PET-OMat-S (machine-learned potential) run on AuMoTa (Cmmm, #65) finished: bulk modulus = 202 GPa